{"formula": "rutile germanium oxide", "case": "Fe(i) migration, path: the lowest for long-range travel along one line, charge +2", "xc": "DFT (r2SCAN)", "remark": "a change of spin could lower the barrier; the supercell may bias an open shell's anisotropy; not checked against measurements", "dE_m/dε for in-plane biaxial strain, (001) plane (ε > 0 in tension) [meV/%]": -92, "change in migration barrier per unit tensile strain, uniaxial stress along [100] [meV/%]": -24}
{"formula": "an interstitial N2 molecule in amorphous In-Ga-Zn oxide (In:Ga:Zn = 2:1:2)", "case": "at a site beside a void where it rests at charge 0 as an N2 molecule, with N bonded to no metal, and N bonded to no metal, Fermi level at the conduction band minimum, against N2 gas", "xc": "DFT (r2SCAN)", "remark": "a learned potential made the glass; not checked against measurements; without dispersion; one site in one model; includes a lasting rearrangement of the glass", "E^f (q = 0) [eV]": 1.11}
{"formula": "ordered Ga0.75Al0.25P", "sg": "P-43m, no. 215", "case": "arsenic in an interstitial position, ordered alloy", "xc": "DD-RSH-CAM", "remark": "a lower state may be missing; a charge may not be stable; the guest may have taken a host atom's site; this method missed its lab check", "charge-state transition level (3+/+) referenced to the VBM [eV]": 0.03, "charge-state transition level (3+/+) under the CBM [eV]": 2.35}
{"formula": "clean GaN(10-10)", "case": "ordered monolayer of the amine C8H19N (R-NH2 → RNH2*, R = octyl), coverage 2.43 molecules nm⁻², 2 per surface cell", "xc": "rev-vdW-DF2", "remark": "protons moved, so the layer isn't quite the equation's product", "number of gauche defects in the chains [per cell]": 0, "avg. no. of bonds to substrate [per molecule]": 1, "average N–Ga bond length (molecule–surface) [Å]": 1.92}
{"formula": "unpassivated W(110) surface", "case": "reaction SiCl4 → SiCl3* + Cl* (dissociative adsorption), cell cross-section 1.13 nm² parallel to the surface", "xc": "RPBE//r2SCAN+rVV10", "remark": "not checked against measurements", "ΔE_ads before reaction (negative if bound) [eV]": 0.65, "ΔE_rxn from the separated reactants to the product, at the most favourable site found [eV]": -1.78}
{"formula": "fluorinated MgO(111), with 13.1 F per nm²", "case": "reaction Mg* + 2 F* + Al(CH3)3(g) → Mg vacancy + MgF(CH3)(g) + AlF(CH3)2(g) at a top Mg atom (originally bonded to 3 O and 3 F), 1.22 nm² cell", "xc": "rev-vdW-DF2//r2SCAN+rVV10", "remark": "r2SCAN+rVV10 missed its lab check on which materials etch", "ΔE_rxn per atom removed (overall reaction) [eV]": 6.15}
{"formula": "(0001) surface of β-Si3N4 with NH2 and NH coverages of 6.0 and 6.0 nm⁻²", "case": "Cl atom (in Cl2H3N2Si; bonded to Si; one of 2 alike) of the adsorbed product of the step N-SiCl3* + N2H4 → N-SiCl2(NHNH2)* + HCl (earlier: SiCl4 binds at N-H and loses Cl as HCl), adsorbed at an areal density of 0.67/nm²", "xc": "r2SCAN ΔSCF on r2SCAN+rVV10 geometries", "remark": "its lab check passed, but had no case like this; the product may have lower forms", "EB(Cl 2p3/2) (adsorbate-free surface E_vac = 0, calibrated to one experimental line) [eV]": 204.22}
{"formula": "aqueous oxidation of the Ge-Ge bond of GeH3-GeH3 (a cluster model of germanium) by H2SO5", "case": "3 extra explicit H2O, preassociated etchant at 1 mol/L, concerted oxidation", "xc": "ωB97M-V/SMD//B3LYP-D4", "remark": "this method missed its lab check", "ΔEel(separated reactants → reactant complex) [kJ mol⁻¹]": -15.7, "Eel(product complex) − Eel(separated reactants) [kJ mol⁻¹]": -405.2}
{"formula": "wurtzite AlN with Li on 8.33% of the cation sites and Ti on 16.7% of the cation sites", "case": "stress-free, one quasi-random Al36Ti8Li4N48 cell, uniform polarization reversal through the layered hexagonal structure", "xc": "DFT (r2SCAN)", "remark": "the same calculation in r2SCAN+rVV10 missed its lab check; real films switch at far lower fields", "Ec,int from the path's maximum slope, forward direction [MV/cm]": 14.9, "intrinsic coercive field from the maximum slope of the switching path, backward [MV/cm]": 16.4}
{"formula": "the reaction SiH3Cl* → SiH2Cl* + H* on Si-terminated MnP-type RhSi(011) (axes b < a < c) precovered with 4.4 PF3 per nm²", "case": "1.58 nm² cell", "xc": "harmonic transition-state theory on optB88-vdW//rev-vdW-DF2", "remark": "the same calculation in rev-vdW-DF2 missed its lab check on clean surfaces' barriers; an adsorbed state may be short-lived", "log10 kf(200 °C) in s⁻¹": 8.1, "log10 kf(300 °C) in s⁻¹": 8.5, "log10 kf(400 °C) in s⁻¹": 8.8}
{"formula": "monoclinic HfO2", "sg": "P21/c", "case": "C on O's site next to W on Hf's site, charge -1, spin 1/2, on the O site with 4 Hf at a mean 2.20 Å, about C1 symmetry, nucleus: O with 1 W at 2.14 Å and 3 Hf at 2.15 to 2.29 Å, 2.14 Å from the atom with the most spin", "xc": "PBEsol on HSE06 geometries", "isotropic ¹⁷O HFCC [MHz]": -4.53, "¹⁷O dipolar hyperfine coupling T (A∥ = a_iso + 2T) [MHz]": -3.49, "¹⁷O nuclear quadrupole coupling e²Qq/h [MHz]": -1.53, "atomic spin population (Voronoi partitioning) [electrons]": 0.031}
{"formula": "uncovered (110) face of tantalum", "case": "surface Ta atom (bonded to H and 10 Ta; level with the adsorbate-free surface's top heavy atom; one of 2 alike) beside reacted SiH(NMe2)3 (split into C6H18N3Si (on Ta) and H (on Ta)), adsorbed at an areal density of 0.81/nm²", "xc": "RPBE ΔSCF on r2SCAN+rVV10 geometries", "remark": "its lab check passed, but had no case like this; other products may be lower", "Ta 4f7/2 binding energy (referenced to the Fermi level, calibrated to one measured line) [eV]": 22.01, "Ta 4f7/2 BE shift from the substrate signal [eV]": 0.45}
{"formula": "hydroxylated monoclinic ZrO2(-111), with 4.5 bridging OH per nm²", "case": "N atom (bonded to 2 C and Sn, and to Zr of the surface; one of 2 alike) of intact adsorbed Sn(NMe2)4, coverage 0.75 per nm²", "xc": "r2SCAN+rVV10", "remark": "a bond of the surface opens", "length of the shortest nitrogen–carbon bond [Å]": 1.47, "max. N-C bond distance [Å]": 1.48, "internuclear distance of the nitrogen-tin bond [Å]": 2.16, "distance from adsorbate N to the bonded surface Zr atom [Å]": 2.50, "height h above the top non-H atom of the adsorbate-free slab [Å]": 1.0}
{"formula": "bare Co(0001)", "case": "ordered monolayer of the thiol C12H26S (R-SH → RS* + ½ H2, R = dodecyl)", "xc": "BEEF-vdW on rev-vdW-DF2 geometries", "remark": "not checked against measurements; a small difference, which magnifies errors", "ΔE per added molecule (3.81 → 4.76 molecules/nm², ΔE < 0 favorable) [eV]": -1.7, "ΔE per added molecule (4.76 → 5.44 molecules/nm², ΔE < 0 favorable) [eV]": -2.4}
{"formula": "α-quartz SiO2(10-10) surface with vicinal silanols at 7.6 per square nanometre", "case": "W atom (in F5W; bonded to 5 F, and to O of the surface) of the adsorbed product of the step O-H* + WF6 → O-WF5* + HF, adsorbed at an areal density of 0.76/nm²", "xc": "r2SCAN ΔSCF on r2SCAN+rVV10 geometries", "remark": "not checked against measurements; the product may have lower forms; less sure, as electrons probably drifted into a level that the hole pulls down; less sure for a transition metal in a compound", "W 4f7/2 binding energy shift relative to W bonded to 6 F in gas-phase WF6 [eV]": -1.92, "W 4f7/2 core-level shift minus its initial-state part, relative to W bonded to 6 F in gas-phase WF6 [eV]": -1.40}
{"formula": "AuCu3(100) surface", "sg": "Pm-3m, no. 221", "case": "L12 structure, 18.7 Å slab, relaxed in the 1×1 cell, cut between atomic planes 1.87 Å apart, with Cu outermost on one side and Cu and Au on the other", "xc": "DFT (r2SCAN)", "electron work function (on the side cut with Cu outermost) [eV]": 4.46, "electron work function (on the side cut with Cu and Au outermost) [eV]": 4.80}
{"formula": "titanium disilicide", "sg": "Fddd, no. 70", "case": "Ta(i) migration, lattice constants ordered as a < b < c", "xc": "DFT (r2SCAN)", "remark": "not checked against measurements", "relative energy of the true interstitial configuration, referenced to the most stable configuration with the atom on a host site [eV]": 0.51}
{"formula": "platinum dialuminide", "sg": "Fm-3m, no. 225", "case": "added C atom, occupying a Pt site after displacing its Pt atom", "xc": "DFT (r2SCAN)", "remark": "not checked against measurements; a lower pair with a displaced host atom isn't counted", "E_f − E_f,min for C sites, Pt-rich limit bounded by zero native defect formation energy [eV]": 0.00, "E_f − E_f,min for C sites, Al-rich limit bounded by zero native defect formation energy [eV]": 1.41, "formation energy above that of the most favorable C site, for chemical potentials at the middle of their allowed range [eV]": 0.67}
{"formula": "V_O near the SiO2/Si(001) interface", "case": "Si side of interface 1, d = 0.3 Å", "xc": "TASK", "remark": "one site in one model; one charge is only metastable; includes a wider rearrangement of the stack; its rebonding leaves an atom further out short of a bond; the same calculation in HSE06 missed its lab check", "Et − Ev (+2/+1), Si [eV]": -0.64, "Et − Ev (+2/0), Si [eV]": -1.77}
{"formula": "hydroxylated α-Al2O3(0001) surface with 15.3 bridging OH groups per nm²", "case": "W atom (in F4W; bonded to 4 F, and to 3 O of the surface) of the adsorbed product of the step O-H* + O-WF5* → (O)2WF4* + HF (earlier: WF6 binds at O-H and loses F as HF), adsorbed at an areal density of 0.73/nm²", "xc": "r2SCAN on r2SCAN+rVV10 geometries", "remark": "the product may have lower forms", "Q_Bader of W (ground state) [e]": 3.27}
{"formula": "bare InAs(110)", "case": "surface In atom (bonded to 3 As, and to O of the adsorbate; 0.3 Å below the adsorbate-free surface's top heavy atom) beside the adsorbed product of the step MeOH → OMe* + H* (MeOH dissociates at a bond to H), coverage 0.64 per nm²", "xc": "HSE06 ΔSCF on r2SCAN+rVV10 geometries", "remark": "its lab check passed, but had no case like this; its calibration, in a metal, may not carry over; the product may have lower forms", "EB(In 3d5/2) (adsorbate-free surface E_vac = 0, calibrated to one experimental line) [eV]": 448.75}
{"formula": "gas-phase ligand-exchange reaction RhF6 + Ga(CH3)3 → Rh(CH3)F5 + Ga(CH3)2F", "xc": "PBE0-D3(BJ)//ωB97X-D3(BJ)", "remark": "not checked against measurements; a species has a lower, rearranged form; a species is a high-lying quartet, not what would really form", "ΔrH(298 K) [kJ mol⁻¹]": -192.8}
{"formula": "amorphous SiOₓ with x = 1.75 (modelled as Si40O70)", "case": "reaction Si-Si + H2 → Si-H + H-Si of one molecule with one Si-Si bond, at one 2.35 Å bond picked as typical, with the attacked Si bonded to 3 O and 1 Si, and the leaving Si to 3 O and 1 Si at angles of 105°, 112° and 116° to the bond, in the product", "xc": "r2SCAN+rVV10", "remark": "the glass is a bond-switching model", "Bader charge on the attacked Si atom [e]": 3.12, "AIM charge on the departing silicon atom [e]": 3.12, "net Bader charge on the reacting molecule's attacking H [e]": -0.65, "net Bader charge on the transferring H [e]": -0.67}
{"formula": "amorphous In-Ga-Zn oxide (In:Ga:Zn = 1:3:2)", "case": "O atom (bonded to 1 In, 1 Ga and 2 Zn at 1.87 to 2.24 Å), defect-free, quenched sample 8", "xc": "DFT (r2SCAN)", "remark": "such values missed their lab check; a learned potential made the glass", "¹⁷O C_Q [MHz]": -1.39, "quadrupole asymmetry parameter η": 0.87}
{"formula": "a free-standing (001) film of 6 cation layers cut from polar orthorhombic (Pca21) Hf0.5Zr0.5O2", "case": "polar axis c, Hf and Zr in alternate planes, 1×2 cell, with 2 × (OH⁻ added on the positive face and H⁺ added on the negative face), doped with 1 Ca for Hf and 1 O vacancy per 53 Å² cell, dopants in the outermost cation layer at the polarization's negative face", "xc": "PBEsol on r2SCAN+rVV10 geometries", "remark": "the same calculation in r2SCAN+rVV10 missed its lab check; includes a rearrangement of a face with the dopants in the middle", "Ca dopant segregation energy referenced to the mid-film position, negative for favorable segregation [eV per Ca]": -0.986}
{"formula": "gaseous WF5(NEtMe)", "case": "name: (ethylmethylamido)pentafluorotungsten", "xc": "binary-encounter-Bethe (BEB) theory on G0W0 levels//ωB97X-D3(BJ)", "remark": "not checked against measurements", "electron-impact total ionization cross section (TICS) at 12 eV [Å²]": 0.143, "electron-impact total ionization cross section (TICS) at 15 eV [Å²]": 0.753, "electron-impact total ionization cross section (TICS) at 20 eV [Å²]": 4.25, "electron-impact total ionization cross section (TICS) at 30 eV [Å²]": 10.7, "electron-impact total ionization cross section (TICS) at 50 eV [Å²]": 17.1, "electron-impact total ionization cross section (TICS) at 70 eV [Å²]": 19.4}
{"formula": "wet-etch reaction in which aqueous NH2O⁻ breaks the Si-Si bond of silicon modeled as a SiH2F-SiH3 cluster", "case": "1 M etchant, 3 more waters treated explicitly, associative channel", "xc": "ωB97M-V/SMD//B3LYP-D4", "remark": "this method missed its lab check; no saddle was found, so a constrained structure stands in for it", "Gibbs free energy of the first transition state (Si-O bond formation) relative to the separated reactants at 25 °C [kJ mol⁻¹]": 28.1}
{"formula": "moly disilicide", "sg": "I4/mmm, no. 139", "case": "B trapped at a vacancy of Si, B adjacent to 5 Si and 5 Mo", "xc": "DFT (r2SCAN)", "remark": "not checked against measurements", "interstitial B–vacancy binding energy without zero-point correction (positive = attractive) [eV]": 2.82, "ZPE-corrected binding energy of interstitial boron to the vacancy (positive for attraction) [eV]": 2.88}
{"formula": "hafnium(IV) silicate", "sg": "I4_1/amd, no. 141", "case": "hafnium–oxygen divacancy, charge 0, atom: O with 1 O at 1.49 Å and 1 Si at 1.70 Å, 1.9 Å from the defect", "xc": "DFT (r2SCAN)", "QTAIM atomic charge of O in the ground state [e]": -0.79, "defect-induced change in the Bader charge on oxygen [e]": 0.69}
{"formula": "zinc-blende AlP", "sg": "F-43m", "case": "Re on Al's site, in the growth that favours it most, with chemical potentials relative to the elements of -0.13 eV for Re and -0.83 eV for Al", "xc": "r2SCAN with HSE06 band edges", "remark": "not checked against measurements", "midgap formation energy [eV]": 2.72}
{"formula": "GeS2 (amorphous)", "case": "one HF molecule, in the limiting constriction of one cell, whose centre lies 2.71 Å from the nearest atom of the undistorted network, shortest contact 2.42 Å for H···S", "xc": "transition-state theory on r2SCAN+rVV10", "remark": "not checked against measurements; a learned potential made the glass; uncertain by an order of magnitude or more; a real film may be far more permeable", "decimal logarithm of the permeability P (mol m⁻¹ s⁻¹ Pa⁻¹) of that simulation cell in the dilute-gas limit at 200 °C": -12.8, "decimal logarithm of the permeability P (mol m⁻¹ s⁻¹ Pa⁻¹) of that simulation cell in the dilute-gas limit at 400 °C": -13.0}
{"formula": "tantalum(IV) carbide", "sg": "Fm-3m, no. 225", "case": "vacancy-mediated migration of osmium, occupying the C lattice site, associated with a missing C atom", "xc": "RPBE on r2SCAN geometries", "remark": "not checked against measurements; activation energies built on it missed their lab check", "activation energy for migration in three dimensions [eV]": 2.43, "E_saddle,max (solute hops) − E_min (solute–vacancy pair) [eV]": 1.21}